Cu5AgP (P4/mmm) (+4.5% shear strain between [110] and [001]) was studied in PET-OMat-S (machine-learned potential), where its elastic strain energy equals 2.695 meV/atom and its shear stress equals 1.421 GPa.

ScInAl2N4 (P3m1) (-3% uniaxial strain along [0001]) was studied in PET-OMat-S (machine-learned potential), where its elastic strain energy equals 7.537 meV/atom and its uniaxial stress (+ tensile, − compressive) equals -5.822 GPa.

Within Stillinger-Weber (force field), HgZn5S5Se (P3m1) (uniaxial strain ∥ [0001]: -2.4%) is found to have an elastic strain energy of 3.697 meV/atom and a uniaxial stress (+ tensile, − compressive) of -2.392 GPa.

Cs2KYBr6 (Fm-3m) ((001)-plane biaxial strain: +1.2%) was studied in PBEsol, where its elastic strain energy equals 1.108 meV/atom and its average in-plane stress (tensile positive) equals 0.444 GPa.

Within EAM (force field), Mo16AgAu (C2/m) (+1.6% axial strain along [100] at fixed cross-section) is found to have an elastic strain energy of 4.533 meV/atom and a uniaxial stress (+ tensile, − compressive) of 5.608 GPa.

Within SevenNet-l3i5 (machine-learned potential), Rb2ZnSnTe4 (I-42m) (uniaxial strain ∥ [001]: -0.5%) is found to have an elastic strain energy of 0.104 meV/atom and a uniaxial stress (+ tensile, − compressive) of -0.181 GPa.

Within TPSSh, CaSb (P63/mmc) ((0001)-plane biaxial strain: +1.5%) (remark: doubtful) is found to have an elastic strain energy of 2.974 meV/atom.

Ag2ZnSiSe2Te2 (C2) (uniaxial strain ∥ [100]: +1%) was studied in PBEsol, where its elastic strain energy equals 0.299 meV/atom and its uniaxial stress (+ tensile, − compressive) equals 0.408 GPa.